Computed values

Calculations on MnPdGe (space group Pnma, No. 62) with r2SCAN meta-GGA yield a modulus of elasticity in shear of 33 GPa and an E of 90 GPa.
With r²SCAN+rVV10, we obtain for Zn3O2(TeO3) (space group P21, No. 4) (spin-unpolarized) a D_calc of 5.28 g/cm^3 and a crystal binding energy relative to isolated atoms of 3.82 eV/atom.
Calculations on Sr4O3 (space group P4/nmm, No. 129) with r2SCAN meta-GGA yield a formation energy per atom of -2.5 eV/atom.
Calculations on ZrAsF (space group Pc, No. 7) with r²SCAN+rVV10 yield a net magnetic moment μ of 0.0 μB/atom.
Calculations on KSb (space group P21/c) with diffusion Monte Carlo on cohesion (with LDA's fixed nodes) yield a cohesive energy E_coh from diffusion quantum Monte Carlo of 2.27 eV/atom.
Calculations on BaScCo3 (space group P4/nmm) with r2SCAN meta-GGA yield a net magnetic moment μ of 0.8 μB/atom.
With r²SCAN+rVV10, we obtain for Rb2Sr2Au3Bi (space group R-3m) a calculated band-gap energy of 0.0 eV.
Calculations on CrMnAsF (space group P2/m, No. 10) with r²SCAN+rVV10 yield a largest local moment of 4.29 μ_B, a μ_0M_s of 0.06 T, an absolute value of the spin polarization at EF of 2 % and a ferromagnetic stabilization energy relative to the lowest competing magnetic order of -174 meV per magnetic atom.
Calculations on NiSc2Se5 (space group P-6m2, No. 187) with r²SCAN+rVV10 yield a formation energy per atom of -1.2 eV/atom.
With r2SCAN meta-GGA, we obtain for strontium nitride (space group Ia-3, No. 206) (spin-unpolarized) a formation energy per atom of -0.7 eV/atom. Measurements on Sr3N2 (phase not stated) find a formation enthalpy of -382.4 kJ/mol (298 K).
With r²SCAN+rVV10, we obtain for Mn2VS4 (space group P21/m, No. 11) a net magnetic moment μ of 0.0 μB/atom.
Calculations on Ge2C (space group C2/m, No. 12) with r2SCAN meta-GGA yield a net magnetic moment μ of 0.0 μB/atom.